At the scalar-relativistic MP2 level, an isolated neutral Be–V atom pair (lowest electronic state found, unrestricted calculation) (remark: unlike r2SCAN's) shows a net unpaired electron count at an internuclear distance of 0.2 Å of 3, a net unpaired electron count at an internuclear distance of 1.3 Å of 1, a net unpaired electron count at an internuclear distance of 1.4 Å of 5 and a net unpaired electron count at an internuclear distance of 1.5 Å of 1.

According to harmonic transition-state theory on optB88-vdW//rev-vdW-DF2, scission of surface-bound SiH3OH into surface-bound SiH3 and OH on W(110) (remark: the same calculation in rev-vdW-DF2 missed its lab check on barriers; it probably has a faster way to split) has a log10(k_1/s⁻¹), forward step, T = 200 °C of 7.1, a log10(k_1/s⁻¹), forward step, T = 300 °C of 8.0, a log10(k_1/s⁻¹), forward step, T = 400 °C of 8.7, a base-10 logarithm of the per-site reverse rate constant in s⁻¹ at 300 °C and unit coverages of 6.8 and a log10 of the fraction of gas-phase collisions with the surface that lead to reaction at 300 °C of 0.0.

According to ωB97M-V//ωB97X-D3(BJ), the gas-phase dissociation ZrCl3(OtBu)⁻ → ZrCl2(OtBu)⁻ + Cl (remark: not checked against measurements) has a dissociation energy at 0 K of 5.08 eV.

At the DD-r2SCAN level, a vacancy of Zr in HfZrO4 (Pc) (net spin 1 μB at charge -3 and 0 μB at charge -4, in a metastable form at charge -4) (remark: one charge is never the lowest (negative U); the host also self-traps holes; such barriers missed their lab check, and real ones can be far lower) shows a ΔE_b for h⁺ capture (Marcus), initial charge state -4 of 0.06 eV.

At the HSE06//r2SCAN+rVV10 level, the removal of one surface atom as SiCl(g) on Si(100)-(2×1), with one H on each dimer atom, after replacing 3.4 H per nm² by Cl (1.18 nm² cell) (remark: not checked against measurements; an upper bound) shows an energy cost of removal at the easiest site found, with any ligands abstracted from the surface of 6.12 eV.

At the B2GP-PLYP-D3(BJ)//ωB97X-D3(BJ) level, the gas-phase dissociative ionization e⁻ + GeCl2(OMe) → GeCl(OMe)⁺ + Cl + 2 e⁻ (remark: not checked against measurements) shows a thermochemical threshold at 0 K of 11.43 eV.

According to ωB97M-V/SMD//B3LYP-D4, Ge–Si bond scission in GeH2(SiH3)-SiH3, a molecular model of SiGe, via acidic hydrolysis with H3O⁺ in water (adduct-free direct pathway, 1 M etchant, 3 added explicit waters) (remark: this method missed its lab check; the change with temperature is unreliable; ωB97M-V's barriers for Ge and SiGe are far above those from measured etch rates) has a Gibbs free energy barrier at 80 °C (largest rise from the reactants or any preceding minimum) of 214.8 kJ mol⁻¹, a base-10 logarithm of the per-bond Eyring rate in s⁻¹ at 80 °C and an etchant concentration of 1 mol L⁻¹ of -18.9, a Gibbs free energy barrier at 160 °C (largest rise from the reactants or any preceding minimum) of 229.0 kJ mol⁻¹ and a base-10 logarithm of the per-bond Eyring rate in s⁻¹ at 160 °C and an etchant concentration of 1 mol L⁻¹ of -14.7.

According to HSE06, single Sb adatom on a freestanding 1T-HfSe2 monolayer (remark: such sites, shapes and spins missed their lab check) has a total spin moment, charge state +2 of 1 μ_B, a nearest-neighbour Sb–Se distance in charge state +2 of 2.59 Å, a Δz of Sb above the outermost atomic plane (q = +2) of 1.78 Å, a Bader charge of Sb for the defect in charge state +2 of 0.89 e, a total spin moment, charge state +1 of 0.0 μ_B and a nearest-neighbour Sb–Se distance in charge state +1 of 2.60 Å.

At the PBE0-D3(BJ)//ωB97X-D3(BJ) level, gaseous Mo(CO)4(NMe3) (name: tetracarbonyl(trimethylamine)molybdenum) (remark: not checked against measurements) shows a VIE of 7.47 eV, an IE_ad (rearranged cation structure) of 7.16 eV, a vertical EA of 0.85 eV, an AEA of 1.14 eV and a VDE of the anion of 1.46 eV.

At the r2SCAN+rVV10 level, pyridine adsorbed on fluorinated β-Ga2O3(010), with 2.9 terminal F and 8.7 bridging F per nm² (non-dissociative adsorption, θ = 0.73 nm⁻²) (remark: the surface is metastable, as it has a lower form) shows a shortest bond from adsorbate N to surface Ga of 2.00 Å and a largest Δr(C–N) upon adsorption of 0.011 Å.

According to rev-vdW-DF2, the reaction 5 Rh(acac)(CO)2(g) + 3 SiHCl3(g) + 11/2 H2(g) → Rh5Si3(s) + 5 CH3CCH(g) + 5 CH2CO(g) + 10 CO(g) + 9 HCl(g) + 5 H2O(g) (acac: acetylacetonate) (remark: this method missed its lab check, putting depositions too far uphill) has a ΔE_el for the reaction of 23.16 eV, a ΔG at 200 °C with each gas at 1 bar of 6.40 eV, a ΔG at 300 °C with each gas at 1 bar of 3.18 eV and a ΔG at 400 °C with each gas at 1 bar of 0.00 eV.

According to a mean-field microkinetic model on rev-vdW-DF2 (worse than guessing on published processes), three-step thermal ALD of NbSi2 with Nb(CH3)3Cl2, SiHCl3 and H2 pulses, in that order, on Si-terminated NbSi2(10-12) (doses: 10 Pa for 2 s then 100 Pa for 10 s then 100 Pa for 10 s, with 5 s purges) (remark: this model missed its lab check; the model has no sink for the precursor's carbon, so any that stays limits growth; some by-products' volatility is assumed; saturation is unsure, as dense layers rebuild the surface; etching; that may be false, as this functional puts deposition too far uphill; the amount may depend on the film's assumed reach) has a net per-cycle Nb growth at 400 °C of -5.0 atoms/nm² and a net per-cycle Si growth at 400 °C of -10 atoms/nm².

At the detailed balance with unit sticking on rev-vdW-DF2 level, Al(CH3)3 adsorbed on Ru(10-15) (remark: this method missed its lab check on binding energies; some starts fell apart, so it may be short-lived) shows a log10(k_d/s⁻¹) for desorption at 200 °C of -10.5, a log10(k_d/s⁻¹) for desorption at 300 °C of -5.7 and a log10(k_d/s⁻¹) for desorption at 400 °C of -2.3.

At the r2SCAN+rVV10 level, the reaction MoCp2H2 → MoH(C5H5)2* + H* (MoCp2H2 = bis(cyclopentadienyl)dihydridomolybdenum) at a full inhibitor layer of aniline (bound by aniline → C6H6N* + ½ H2; 2.6 per nm²) on bare Mo(110) slab (1.54 nm² surface unit cell) (remark: not checked against measurements; a spectator ligand has slipped on or left its metal; from a constrained structure, not a true saddle; the inhibitors move aside, over an unknown barrier) shows an E_TS relative to the separated reactants of 2.20 eV, an E_a from the adsorbed state of 2.98 eV and a ΔE_TS = E_TS(with inhibitor) − E_TS(without inhibitor), best site on each surface of 5.48 eV.

At the RPBE//rev-vdW-DF2 level, H atom transfer from adsorbed Ta(CH3)3Cl2 to the Si-terminated TaSi2(10-12) surface, leaving Ta(CH2)(CH3)2Cl2* (remark: this method puts whole depositions too far uphill) shows a Δ_rE for separately adsorbed species of -0.82 eV.

At the harmonic transition-state theory on rev-vdW-DF2 level, CO* → C* + O* on Co/Si-terminated CoSi(100) (remark: this method missed its lab check on barriers) shows a log10(k_1/s⁻¹), forward step, T = 200 °C of -16.5, a log10(k_1/s⁻¹), forward step, T = 300 °C of -11.6, a log10(k_1/s⁻¹), forward step, T = 400 °C of -8.1 and a log10 of the fraction of gas-phase collisions with the surface that lead to reaction at 300 °C of -9.6.

According to r2SCAN, an O atom (bonded to 2 In and 2 Ga; 3.42 Å from the defect) at an O vacancy (charge 0; the missing O was bonded to 1 In and 2 Ga; nearest metals Ga at 1.6 Å, Ga at 1.7 Å, In at 2.0 Å, Ga at 3.0 Å and Ga at 3.3 Å) in amorphous In-Ga-Zn oxide (In:Ga:Zn = 1:4:1) (remark: such values missed their lab check; a learned potential made the glass; the sign means little, as η is near 1) has an electric quadrupole coupling constant C_Q of the O-17 nucleus of 2.31 MHz and an asymmetry η_Q of the quadrupole coupling tensor of 0.94.

At the PBEsol level, wurtzite AlN alloyed with Mg and Hf at 8.33% and 8.33% of the cation sites, respectively (0 GPa, Al40Mg4Hf4N48 quasirandom supercell, single configuration, one polar domain) (remark: the same calculation in r2SCAN+rVV10 missed its lab check) shows a piezoelectric charge coefficient (d33) of 10.5 pm/V, a piezoelectric charge coefficient (d31) of -4.1 pm/V, a piezoelectric charge coefficient (d15) of -3.3 pm/V and a d33,f (clamped film, along c) of 7.16 pm/V.

At the r2SCAN-D4//ωB97X-D3(BJ) level, the gas-phase dissociative electron attachment e⁻ + PGMEA → CH3CHOC(O)CH3⁻ + CH2OMe (parent molecule: 1-methoxy-2-propyl acetate) (remark: not checked against measurements) shows a thermochemical threshold at 0 K of 2.97 eV.

At the PBE0-D3(BJ) level, gaseous SbI3 shows a permanent electric dipole moment of 1.47 D, an E_HOMO of -7.50 eV, a calculated ΔE_HOMO-LUMO of 4.80 eV, a zero-point vibrational energy (ZPVE) of 4.7 kJ mol⁻¹, a S° at T = 298 K of 388 J/(mol K) and a harmonic ν̃ of the most intense IR band of 199 cm^-1.

According to LAK + defect scattering theory, a Be substitutional in metallic rhodium (Fm-3m, cubic) has a Δρ_0/c in the dilute limit of 3.21 μΩ cm per at.%.

According to PBEsol on r2SCAN geometries, a C vacancy (2.0 Å into the electrode from the electrode's outer plane; nearest its centre are Ti at 1.9 Å, Ti at 1.9 Å and Ti at 2.0 Å) in a stack of metal-insulator-metal stack (monoclinic HfO2(001), Ti3AlC(001) electrodes) (remark: atoms' shifts narrowly missed their lab check; one small model of the interface; the stack's own moments are left out) has an initial-state Ti 2p core-level shift (CLS) in binding energy due to the defect for a single atom at 1.9 Å from its centre (lower in value of 2 inequivalent sites there) of 0.06 eV, a defect-induced Ti 2p core-level binding energy shift (initial-state approximation, single atom at 1.9 Å from the defect centre, higher-valued of 2 groups there) of 0.12 eV, a defect-induced Ti 2p XPS binding energy shift in the initial-state approximation, averaged over 2 atoms located 2.0 Å from the center of the defect of 0.03 eV, a defect-induced Ti 2p core-level binding-energy shift without final-state effects, for an individual atom 2.1 Å from the defect centre of -0.14 eV, a defect-induced Ti 2p core-level binding-energy shift without final-state effects, for an individual atom 2.3 Å from the defect centre of 0.04 eV and a defect-induced Al 2p core-level binding energy shift (initial-state approximation, mean of 2 atoms at 3.4 Å from the defect centre, lower-valued of 2 groups there) of -0.04 eV.

According to r2SCAN, aluminium oxide (R-3c, rhombohedral) (corundum lattice, sheared along [01-1-1] on the (01-12) plane, remaining stresses kept at zero) has a smallest aluminum–oxygen separation at maximum stress between atoms that were neighbours at zero strain of 1.8 Å and a max. Al-O interatomic distance at max. stress (zero-strain neighbor list) of 2.07 Å.

At the optB88-vdW//rev-vdW-DF2 level, the reaction Ti(NH3)Cl4* → TiCl4* + NH3* on N/Ti-terminated TiN(100) (remark: this method puts whole depositions too far uphill) shows a Δ_rE for separately adsorbed species of 0.14 eV.

At the r2SCAN+rVV10 level, single Cd atom on free-standing monolayer 1H-MoSe2 with a single Mo vacancy (initial adsorption site, periodic layer of 80 atoms per supercell) shows a HOMO energy relative to the vacuum level on the atom's side of -5.34 eV and an energy of the lowest unoccupied state referenced to the atom-side vacuum level of -5.05 eV.

At the DD-RSH-CAM level, Pd on Ge's site in diamond-cubic Ge (Fd-3m) shows a nearest-neighbour Pd–Ge distance, charge state 0 of 2.36 Å, an off-center distance of the Pd dopant, charge state 0 of 0.23 Å, a nearest-neighbour Pd–Ge distance, charge state -1 of 2.36 Å, an off-center distance of the Pd dopant, charge state -1 of 0.13 Å, a nearest-neighbour Pd–Ge distance, charge state -2 of 2.34 Å and an off-center distance of the Pd dopant, charge state -2 of 0.02 Å.

According to HSE06, an O vacancy near the interface between monoclinic ZrO2(001) and amorphous SiO2, ZrO2 on top (site bonded to 3 Zr atoms, 5.9 Å on the monoclinic ZrO2 side of interface 1) (remark: one site in one model; this method missed its lab check) has an isotropic part of the 91Zr hyperfine tensor at the atom with the largest spin, charge state -1 of 13.6 MHz.

According to HSE06, H_i in the Ru(0001)/a-SiO2/Ru(0001) stack with 1.1 excess O per nm² (depth in electrode 3.2 Å (from interface 2), sheet density 10.5×10¹³ cm⁻²) (remark: one site in one model; run without spin; only its sign was checked against measurements) has a shift of the metal/oxide barrier for electrons (positive toward higher effective work function) of 0.00 eV.

At the PBEsol on r2SCAN+rVV10 geometries level, a substrate-free HfO2 film 8 cation layers thick, cut parallel to the (100) plane of the tetragonal P42/nmc crystal (Miller indices referred to a 3.6 × 3.6 × 5.2 Å cell, under -1.5% biaxial strain, clean surfaces) (remark: not checked against measurements) shows an energy of the equally strained parent crystal relative to the unstrained bulk monoclinic (P21/c) phase of 148.8 meV per cation.

According to HSE06-D3(BJ)//r2SCAN+rVV10, the etch step (*O)3Si(OH) + HF(g) + H2O(g) → (*O)2SiF(OH) + *OH + H2O(g) (HF breaking the Si-O back bond, with H2O as the proton's relay) on hydroxylated (101) surface of α-cristobalite SiO2 with 4.9 single silanol groups nm⁻² (surface unit cell of 1.63 nm²) (remark: r2SCAN+rVV10 missed its lab check on barriers; a better way to the gas may need less) has an effective barrier including desorption, defined as the largest rise from any state to a later state of 1.34 eV.

According to transition-state theory on optB88-vdW//r2SCAN+rVV10, dicarbonyl(cyclopentadienyl)(ethyl)ruthenium adsorbed on bare Pt(111) slab (1.07 nm² periodic slab, gas held at 10 Pa) (remark: not checked against measurements; its electronic state is in doubt) has a log10 of the equilibrium fractional coverage by the intact molecule at 250 °C, ignoring reactions of 0.0.

At the harmonic transition-state theory on RPBE//rev-vdW-DF2 level, the reaction Ta((CH3)3CNH2)N* → TaN* + (CH3)3CNH2* on N-terminated ε-TaN(10-11) shows a log10(k_1/s⁻¹), forward step, T = 200 °C of -4.3, a log10(k_1/s⁻¹), forward step, T = 300 °C of -1.3, a log10(k_1/s⁻¹), forward step, T = 400 °C of 0.9 and a base-10 logarithm of the per-site reverse rate constant in s⁻¹ at 300 °C and unit coverages of -1.7.